Computed values

1. H_i near the SiO2/Si0.75Ge0.25(110) interface, Si0.75Ge0.25 strained to Si, 9.4 Å into Si0.75Ge0.25 from interface 2, bonded to 1 Ge + 1 Si at charge +1 and to 1 Si at charge -1: TASK (remark: one site in one model; includes a wider rearrangement of the stack; its depth differs with its charge; the same calculation in HSE06 missed its lab check) energy of the +1/-1 transition level relative to the valence-band edge of Si0.75Ge0.25 0.38 eV
2. a Ge vacancy near the interface of pseudomorphic Si on Si0.75Ge0.25(001), 2.1 Å into the Si0.75Ge0.25 from interface 1, at a site bonded to 4 Si: TASK (remark: one site in one model; a nearby site is lower; a lower state of another sort isn't counted; the same calculation in HSE06 missed its lab check) energy of the 0/-1 transition level relative to the valence-band edge of Si0.75Ge0.25 0.39 eV, energy of the -1/-2 transition level relative to the valence-band edge of Si0.75Ge0.25 0.47 eV